Simulation summary

formula, system, theory, remark, log10[k(250 °C)/s⁻¹] for the adsorbed precursor state reacting
amorphous Si3N4 with 4.3 NH2 and 4.3 NH per nm², "reaction Mo(CO)6 → MoC6O6(NH2)* (in which the surface's Si-N bond parts, with what it took from the surface in brackets) at a full inhibitor layer of octylphosphonic acid (bound by OctPO3H2 + NH2* → PC8H18O3* + NH3; 4.3 per nm²), less one molecule per cell,, 1.16 nm² cell, gas at 10 Pa", transition-state theory on HSE06-D3(BJ)//r2SCAN+rVV10, "not checked against measurements; from a constrained structure, not a true saddle; its edge-sharing tetrahedra may be unusually reactive; one patch of a glass that a learned potential made; the reference layer relaxed to a lower form; the slab has a lower form; with estimated vibrations", -31.3
clean Ru(0001), "reaction Ru(tmm)(CO)3 → C7H5O3Ru* + H* (by C-H scission; Ru(tmm)(CO)3 = tricarbonyl(trimethylenemethane)ruthenium) at a full inhibitor layer of CF3C2H4SH (bound by CF3C2H4SH → C3H4SF3* + ½ H2; 5.7 per nm²), 1.57 nm² cell, gas at 10 Pa", transition-state theory on optB88-vdW//r2SCAN+rVV10, "not checked against measurements; a surface atom is drawn up, over an unknown barrier; from a constrained structure, not a true saddle; with estimated vibrations", -57.3
clean TiN(100), "reaction [C6H6O3P]* + Ru(tmm)(CO)3 → [C6H6O3P]Ru(tmm)(CO)2* + CO (Ru(tmm)(CO)3 = tricarbonyl(trimethylenemethane)ruthenium) at a full inhibitor layer of phenylphosphonic acid (bound by PhPO3H2 → PC6H6O3* + ½ H2; 4.5 per nm²), 1.78 nm² cell, gas at 10 Pa", transition-state theory on optB88-vdW//r2SCAN+rVV10, "not checked against measurements; from a constrained structure, not a true saddle; its electronic state is in doubt; with estimated vibrations", -42.4
amorphous Al2O3 bearing 7.2 fluorine atoms per square nanometer, "reaction HfCl4 → HfCl3* + Cl* at a full inhibitor layer of aniline (bound by aniline → aniline*; 0.9 per nm²), 1.11 nm² cell, gas at 10 Pa", transition-state theory on HSE06-D3(BJ)//r2SCAN+rVV10, not checked against measurements; one patch of a glass that a learned potential made; the slab has a lower form; with estimated vibrations, 10.9